Computed values

| Compound | Symmetry | Case | Functional | Remark | Result |
|---|---|---|---|---|---|
| θ-CuAl2(001), Al-terminated: cyclo[CH2CH2CHCHCH2CHCHCH]* → cyclo[CH2CHCHCHCH2CHCHCH]* + H* | - | - | harmonic transition-state theory on RPBE//rev-vdW-DF2 | - | base-10 logarithm of the forward reaction rate constant in s⁻¹ at 200 °C 1.4; base-10 logarithm of the forward reaction rate constant in s⁻¹ at 300 °C 3.4; base-10 logarithm of the forward reaction rate constant in s⁻¹ at 400 °C 4.9; log10 kb (s⁻¹ per site, unit coverages) at 300 °C 3.5 |
| amorphous InGaZnO4 | - | O atom (bonded to 1 In, 1 Ga and 1 Zn; 1.95 Å from the defect) at an O vacancy holding two H (charge +2; as one H on metal and a hydroxyl; the missing O was bonded to 3 In and 1 Zn; nearest metals In at 1.8 Å, Zn at 2.0 Å, In at 2.4 Å, In at 2.6 Å and Ga at 3.5 Å) | DFT-r2SCAN | such values missed their lab check; a learned potential made the glass; includes a lasting rearrangement of the glass | ¹⁷O quadrupole coupling C_Q (eQV_zz/h) 3.06 MHz; quadrupolar asymmetry parameter ηQ 0.64 |
| In-Ga-O in the amorphous phase (In:Ga at. ratio 3:1) | - | O atom (bonded to 3 In; 1.88 Å from the defect) at interstitial H (charge +1; as a hydroxyl; nearest metals Ga at 2.4 Å, In at 2.5 Å, Ga at 2.5 Å, In at 2.6 Å and In at 3.3 Å) | DFT-r2SCAN | not checked against measurements; a learned potential made the glass; without the cell's charged background, about 0.2 eV higher per unit of positive charge; with the core hole its sign may differ | initial-state O 1s binding energy relative to the average for oxygen in the defect-free film -0.37 eV; initial-state O 1s core-level binding energy shift relative to the same atom in the defect-free structure 0.27 eV |
| amorphous HfO2 with 6.7 OH per 100 Å² of surface | - | reaction O-[C6H11]* + Ru(EtCp)2 → O-Ru(EtCp)* + [C6H11]EtCp (Ru(EtCp)2 = bis(ethylcyclopentadienyl)ruthenium) at a full inhibitor layer of 3-hexyne (bound by hexyne + H* → C6H11*; 2.5 per nm²), 1.19 nm² cell | HSE06-D3(BJ)//r²SCAN+rVV10 | not checked against measurements; an unconfirmed saddle; one patch of a glass that a learned potential made | saddle-point energy relative to the isolated reactants 3.30 eV; activation barrier relative to the adsorbed state 4.05 eV |
| Si/Ti-terminated Ti5Si3(0001) with adsorbed CH3NCH2 | - | - | r²SCAN+rVV10//rev-vdW-DF2 | the same calculation in rev-vdW-DF2 missed its lab check; run without spin, with rev-vdW-DF2's change with spin added; the program warned about an electronic state | binding energy to the surface (negative if bound) -3.06 eV; formation energy relative to CH4(g), NH3(g) and H2(g) 0.43 eV |
| monoclinic gallium(III) oxide | - | Sn_Ga–V_O, charge +1, on the O site with 3 Ga at 1.84 to 1.94 Å and the Ga site with 4 O at 1.84 to 1.87 Å | DFT-r2SCAN | such values missed their lab check | initial-state contribution to the O 1s XPS binding-energy shift from the pristine crystal, averaged over 2 atoms 2.4 Å from the defect centre 0.20 eV; initial-state shift in O 1s core-electron binding energy (ΔCEBE) from its perfect-crystal value, for a single atom 2.6 Å from the defect center 0.15 eV; mean O 1s BE shift vs. defect-free bulk in the initial-state approximation (2 atoms 3.0 Å from the defect centre, lower-valued of 2 groups at this distance) 0.39 eV; initial-state O 1s core-level binding energy shift relative to the pristine crystal, averaged over 2 atoms at 3.0 Å from the defect center (higher value of 2 inequivalent site types at that distance) 0.59 eV; initial-state contribution to the O 1s XPS binding-energy shift from the pristine crystal, averaged over 2 atoms 3.1 Å from the defect centre 0.43 eV; initial-state shift in O 1s core-electron binding energy (ΔCEBE) from its perfect-crystal value, for a single atom 3.2 Å from the defect center 0.79 eV |
| fcc Cu Σ7 (321)[-111] symmetrical tilt boundary containing H | - | most stable site, one solute atom per 0.96 nm² | DFT-r2SCAN | - | shortest H-Cu distance from the solute 1.68 Å; QTAIM charge of the H solute -0.28 e; Voronoi cell volume of the H solute 7.5 Å³ |
| cyclo[CH(CH2CH3)CH2CH2CH2CH2CH2] surface species on molybdenum (111) | - | - | rev-vdW-DF2 | - | ΔZPE_ads -0.05 eV; q_Bader(ads) -0.13 e; ΔWF on adsorption, 1.2 nm² per adsorbate -0.56 eV; ω_max of the adsorbate (harmonic) 3006 cm⁻¹ |
| Ga-Zn-O in the amorphous phase (Ga:Zn at. ratio 2:1) | - | O atom (bonded to 2 Ga and 1 Zn; 2.45 Å from the defect) at interstitial H (charge -1; as a hydroxyl; nearest metals Ga at 2.4 Å, Ga at 2.4 Å, Ga at 2.5 Å, Ga at 2.5 Å and Ga at 2.6 Å) | DFT-r2SCAN | not checked against measurements; a learned potential made the glass; metals trap two of the electrons, and in HSE06 such forms are almost never as stable as charge +1; without the cell's charged background, about 0.2 eV higher per unit of positive charge; with the core hole its sign may differ | initial-state O 1s binding energy relative to the average for oxygen in the defect-free film 0.17 eV; initial-state O 1s core-level binding energy shift relative to the same atom in the defect-free structure 0.18 eV |
| orthorhombic Zr2Al3 | #43 | r2SCAN structure, axes c < a < b | r²SCAN + Boltzmann transport with a constant relaxation time | this method missed its lab check on Hall coefficients for a constant mean free path; so anisotropic that a polycrystal's value can lie far from the mean | low-field ordinary Hall constant at 295 K for a field applied along the a direction (positive if hole-like) 3.77 ×10⁻¹⁰ m³/C; normal Hall coefficient at 295 K (low field along b, negative for n-type conduction) 3.10 ×10⁻¹⁰ m³/C; low-field ordinary Hall coefficient RH at 295 K for B ∥ c 5.18 ×10⁻¹⁰ m³/C; ordinary Hall coefficient R0 in the weak-field limit at 295 K, averaged over directions (negative for electron-like carriers) 4.02 ×10⁻¹⁰ m³/C |
| Si substituting for Ti at the metastable form of the coincidence interface of C54 TiSi2(001) with N-terminated wurtzite AlN(000-1) | - | one antisite atom per 0.79 nm², matched at 4:9 surface cells, rotated by 0.1°, AlN strained by 2.5% and 1.9%, with a the shortest axis and c the longest | RPBE | the same calculation in r2SCAN missed its lab check; an idealized interface, with no sites tried inside the AlN; the clean interface may be only metastable; the conductor would break within itself first; includes a transfer of charge that parted faces wouldn't have | change in work of separation per antisite atom from the Rice–Wang model, antisite on the AlN fracture surface, negative for embrittlement -3.31 eV |
| the gas-phase reaction AlCl2(OtBu) → AlCl2 + OtBu | - | - | ωB97M(2)//PBE0-D3(BJ) | not checked against measurements | DH_298 (bond dissociation enthalpy) 481.2 kJ/mol |
| neutral complex [NbF5(H2O)2] in water | - | pentagonal bipyramidal, singlet | ωB97M-V/SMD//B3LYP-D4 with no outer waters | - | smallest WBI between Nb and a bonded F atom 0.67; max Wiberg BO for Nb–F bonds 0.74; Nb–OH2 Wiberg bond index 0.36 |
| hexagonal SrNi2Ge | #194 | - | DFT-PBEsol | not checked against measurements | dimensionless electron–phonon coupling λel-ph 0.296; λtr (∥ a) 0.292; transport electron-phonon coupling strength λtr for current along c 0.275; logarithmic mean phonon energy, ω_log 14.1 meV |
| cleavage of NH* to H* + N* on Ru(0001) predosed to a coverage of 5.9 NH/nm² | - | 1.02 nm² cell | RPBE//rev-vdW-DF2 | not checked against measurements | ΔE_rxn (species adsorbed separately) -0.10 eV |
| tetragonal (P42/nmc) ZrO2 with S on 3.12% of the anion sites | - | stress-free, Zr32O62S2 cell | r²SCAN+rVV10 | the tetragonal cell is distorted, and is tetragonal only on average | cell volume normalised by the number of cation sites 34.70 Å³ |
| Fe_Ga defect near the interface between amorphous Al2O3 and the amorphous InGaZnO4 beneath it | - | 2.3 Å into the amorphous InGaZnO4 from interface 1 | HISS | one site in one model; shallow levels aren't counted | preferred charge state for a Fermi level at the valence band top of amorphous InGaZnO4 2 e; stable charge state with the Fermi level at the conduction band minimum of a-InGaZnO4 0.00 e |
| tetragonal TiTaN2 | #141 | Al_N, an ordered alloy | RPBE on r²SCAN geometries | not checked against measurements | Al impurity formation energy, referenced to bulk Al and N2 7.31 eV |
| a regular Si-Si bond near the interface of SiO2 on Si0.75Ge0.25(001) strained to Si | - | 1.6 Å into the Si0.75Ge0.25 from interface 1, at a site bonded to 1 O + 3 Si, Fermi level at the VBM of Si0.75Ge0.25 | HISS | one site in one model; not checked against measurements | formation energy referenced to the neutral as-built site, charge state +2 1.22 eV; formation energy referenced to the neutral as-built site, charge state +1 1.02 eV; formation energy referenced to the neutral as-built site, charge state 0 0.00 eV |
| amorphous phase of In-Ga-Zn-O with 2:1:1 cation stoichiometry | - | O atom (bonded to 4 In at 2.16 to 2.40 Å), defect-free, quenched sample 4 | r²SCAN with semicore states | such values missed their lab check; a learned potential made the glass | ¹⁷O quadrupole coupling C_Q (eQV_zz/h) -2.40 MHz |
| SiO2 (amorphous, surface OH: 4.1 nm⁻²) | - | band of the rock of CH3 bonded to Si (the 2nd highest in wavenumber of 3 such; one mode per cell) at the reacting site before the step O-H* + O-SiMe2(NMe2)* → (O)2SiMe2* + HNMe2 (earlier: SiMe2(NMe2)2 binds at O-H and loses NMe2 as HNMe2), 1.5 nm² cell | rev-vdW-DF2 | not checked against measurements; one small patch, and a learned potential made the glass | surface-normal component of the infrared intensity per cell 0.0 km/mol |
| cubic silicon | #227 | Fe interstitial at the 90° Shockley partial dislocation, Burgers vector 1/6⟨112⟩, line along ⟨110⟩, glide plane (111), core structure: glide set, with the single-period reconstruction, one defect per 15.4 Å of line | DFT-r2SCAN | this method missed its lab check; for the charge and state that HSE06 prefers; the clean core has a lower form, which was corrected for | defect–dislocation binding energy at EF = EV + 0.08 eV, positive for attraction 0.36 eV; defect–dislocation binding energy at EF = EV + 0.59 eV, positive for attraction 0.43 eV |
| gaseous WI5 | - | - | PBE0-D3(BJ) | - | shortest center-to-ligand W-I distance 2.547 Å; longest center-to-ligand W-I distance 2.655 Å; q_IAO of the central W 0.69 e; net Bader charge on the W center 1.46 e |
| amorphous phase of In-Ga-Zn-O with 5:1:6 cation stoichiometry | - | In atom (neighbours O at 2.10, 2.13, 2.15, 2.17 and 2.20 Å; nearest metal In at 3.09 Å; 4.79 Å from the defect) at an O vacancy (charge +1; the missing O was bonded to 1 In and 3 Zn; nearest metals In at 1.6 Å, Zn at 2.0 Å, Zn at 2.2 Å, Zn at 2.6 Å and Zn at 3.0 Å) | LAK on r²SCAN geometries | not checked against measurements; a learned potential made the glass; the isotropic part lacks core polarization; this form is never the stable one in HSE06 | ¹¹⁵In Fermi contact hyperfine coupling 42.3 MHz; ¹¹⁵In A-tensor principal value (smallest by absolute value) 39.9 MHz; intermediate-magnitude principal value of the ¹¹⁵In hyperfine tensor 40.6 MHz; largest-magnitude principal value of the ¹¹⁵In hyperfine tensor 46.5 MHz |